{"formula": "monoclinic gallia", "case": "Cd replacing Ga, q = -1 defects on Ga(oct) sites at 1E20/cm³, excl. free-carrier scattering", "xc": "HSE06 (partly with r2SCAN force constants) + T-matrix and Boltzmann transport", "remark": "the same calculation in r2SCAN missed its lab check on dopants that give free carriers; the longest shear waves are probably too slow", "mean phonon-defect scattering rate from the mass change alone (1 THz) [ns⁻¹]": 0.032}
{"formula": "4H-silicon carbide", "case": "Mn replacing Si, 1×10²⁰ defects per cm³ on Si k sites of the 4H polytype, -1 charge state, 4 unpaired electrons each, excluding scattering by free carriers", "xc": "HSE06 (partly with r2SCAN force constants) + T-matrix and Boltzmann transport", "remark": "the same calculation in r2SCAN missed its lab check on dopants that give free carriers; leaves out scattering by the defect's spin or reorientation; rough, as its electronic state depends on the k-points", "mean phonon-defect scattering rate from the mass change alone (2 THz) [ns⁻¹]": 0.070, "mean phonon-defect scattering rate from the mass change alone (3 THz) [ns⁻¹]": 0.41, "mean phonon-defect scattering rate from the mass change alone (4 THz) [ns⁻¹]": 1.6, "mean phonon-defect scattering rate from the mass change alone (6 THz) [ns⁻¹]": 18, "mean phonon-defect scattering rate from the mass change alone (8 THz) [ns⁻¹]": 97, "mean phonon-defect scattering rate from the mass change alone (12 THz) [ns⁻¹]": 42}
{"formula": "wurtzite zinc(II) oxide", "case": "Cr replacing Zn, q = +1, S = 3/2, without phonon–carrier scattering, n_def = 1×10²⁰ cm⁻³", "xc": "r2SCAN + T-matrix and Boltzmann transport", "remark": "this method missed its lab check on dopants that give free carriers; leaves out scattering by the defect's spin or reorientation", "mean phonon-defect scattering rate from the mass change alone (1.5 THz) [ns⁻¹]": 0.039, "mean phonon-defect scattering rate from the mass change alone (2 THz) [ns⁻¹]": 0.14, "mean phonon-defect scattering rate from the mass change alone (3 THz) [ns⁻¹]": 1.8, "mean phonon-defect scattering rate from the mass change alone (4 THz) [ns⁻¹]": 3.7}